crystal, space group, case, theory, remark, result
Ga2O3, C2/m, "β-gallia-type structure, axes b < c < a, β = 104°, in biaxial tension in (010), equal strains in the plane, free along its normal", r2SCAN, -, stiffness of the softest long-wavelength acoustic mode at 4% biaxial strain 28.0 GPa; stiffness of the softest long-wavelength acoustic mode at 6% biaxial strain 19.5 GPa
LiTaO3, R3c, "LiNbO3-type structure, in uniaxial strain normal to (0001), lateral lattice held", r2SCAN, -, stiffness of the softest long-wavelength acoustic mode at a tensile strain of 6% 52.1 GPa; stiffness of the softest long-wavelength acoustic mode at a tensile strain of 9% 21.8 GPa
silicon(IV) oxide (SiO₂), P3₁21, "α-quartz type, relaxed shear deformation along [-12-10] on (0001)", r2SCAN, "the indices depend on the axes' setting, which may be turned 180° about c from the usual one; past the first instability in r2SCAN", minimum acoustic wave modulus ρv_min² (14% shear strain) -8.0 GPa
molybdenum (Mo), Im-3m, "under uniaxial tension along [100], all other stress components relaxed", r2SCAN, -, stiffness of the softest long-wavelength acoustic mode at a tensile strain of 12.5% 10.4 GPa
Ge, Fd-3m, "in compression along [100], other stresses relaxed", r2SCAN, -, smallest eigenvalue ρv² of the acoustic tensor under 14% compressive strain 12.2 GPa
AlN, P63mc, "wurtzite structure, in shear on (11-20) along [0001], other stresses relaxed", r2SCAN, -, minimum acoustic wave modulus ρv_min² (17.5% shear strain) 49.9 GPa; minimum acoustic wave modulus ρv_min² (24.5% shear strain) 7.0 GPa
MoSi2, I4/mmm, "C11b structure, in uniaxial strain normal to (001), lateral lattice held", r2SCAN, -, stiffness of the softest long-wavelength acoustic mode at a tensile strain of 9% 101.9 GPa
CaF2, Fm-3m, "fluorite-type structure, in tension along [100], other stresses relaxed", r2SCAN, -, stiffness of the softest long-wavelength acoustic mode at a tensile strain of 10% 19.0 GPa
tungsten silicide (WSi₂), I4/mmm, "C11b phase, tensile loading in the [100] direction with the other stresses relaxed, hydrostatic pressure fixed at 4 GPa, stress and strain measured from the hydrostatically loaded state", r2SCAN, -, stiffness of the softest long-wavelength acoustic mode at a tensile strain of 10% 119.6 GPa; stiffness of the softest long-wavelength acoustic mode at a tensile strain of 12.5% 96.5 GPa
C, Fd-3m, "in tension along [111], other stresses relaxed", r2SCAN, -, stiffness of the softest long-wavelength acoustic mode at a tensile strain of 12.5% 41.6 GPa
lanthanum sesquioxide (La₂O₃), P-3m1, "A-type structure, in shear on (0001) along [-12-10], other stresses relaxed", r2SCAN, "the structure may change to another form before the highest stress; the indices depend on the axes' setting, which may be turned 180° about c from the usual one", minimum acoustic wave modulus ρv_min² (38.5% shear strain) 6.2 GPa
ZrB2, P6/mmm, "AlB2-type structure, in shear on (0001) along [1-100], other stresses relaxed", r2SCAN, -, minimum acoustic wave modulus ρv_min² (14% shear strain) 124.6 GPa; minimum acoustic wave modulus ρv_min² (21% shear strain) 61.3 GPa
elemental rhodium (Rh), Fm-3m, "under equibiaxial tensile strain in the (100) plane, relaxed along the normal", r2SCAN, "run without spin, though a magnetic state lies lower at the highest stress; past the first instability in r2SCAN", stiffness of the softest long-wavelength acoustic mode at 8% biaxial strain 15.7 GPa
cobalt disilicide (CoSi₂), Fm-3m, "fluorite structure, uniaxial compression along [110], other stress components relaxed", r2SCAN, -, smallest eigenvalue ρv² of the acoustic tensor under 4% compressive strain 31.2 GPa
iridium (Ir), Fm-3m, "under uniaxial tension along [221], all other stress components relaxed", r2SCAN, past the first instability in r2SCAN, stiffness of the softest long-wavelength acoustic mode at a tensile strain of 7.5% 70.4 GPa; stiffness of the softest long-wavelength acoustic mode at a tensile strain of 8.8% 37.2 GPa
trisilicon tetranitride (Si₃N₄), P6₃/m, "β-Si₃N₄ structure, equibiaxial tensile strain in the (10-10) plane, out-of-plane lattice relaxed", r2SCAN, -, stiffness of the softest long-wavelength acoustic mode at 13% biaxial strain 53.1 GPa
aluminium (Al), Fm-3m, "uniaxial deformation normal to the (111) planes, Poisson effect suppressed", r2SCAN, -, stiffness of the softest long-wavelength acoustic mode at a tensile strain of 12% 14.6 GPa; stiffness of the softest long-wavelength acoustic mode at a tensile strain of 15% 10.5 GPa
ruthenium monoaluminide (RuAl), Pm-3m, "compression ∥ [110], all other σ_ij = 0", r2SCAN, "run without spin, though a magnetic state lies lower at the highest stress", smallest eigenvalue ρv² of the acoustic tensor under 8% compressive strain 80.8 GPa; smallest eigenvalue ρv² of the acoustic tensor under 10% compressive strain 62.2 GPa
TiN, Fm-3m, "in biaxial tension in (100), equal strains in the plane, free along its normal", r2SCAN, -, stiffness of the softest long-wavelength acoustic mode at 4% biaxial strain 144.0 GPa
ZnO, P63mc, "wurtzite structure, in shear on (11-20) along [0001], other stresses relaxed", r2SCAN, -, minimum acoustic wave modulus ρv_min² (17.5% shear strain) 21.4 GPa; minimum acoustic wave modulus ρv_min² (24.5% shear strain) 7.2 GPa
titanium disilicide (TiSi₂), Fddd, "C54 phase, b < a < c, uniaxial tension along [100], all other stress components relaxed", r2SCAN, -, stiffness of the softest long-wavelength acoustic mode at a tensile strain of 10% 54.5 GPa
elemental silicon (Si), Fd-3m, "shear plane (110), shear direction [001], remaining stresses zero", r2SCAN, -, minimum acoustic wave modulus ρv_min² (28% shear strain) 5.9 GPa
indium monophosphide (InP), F-43m, "shear plane (111), shear direction [-1-12], remaining stresses zero", r2SCAN, past the first instability in r2SCAN, minimum acoustic wave modulus ρv_min² (31.5% shear strain) -1.9 GPa
GaAs, F-43m, "in shear on (110) along [001], other stresses relaxed", r2SCAN, -, minimum acoustic wave modulus ρv_min² (28% shear strain) 4.6 GPa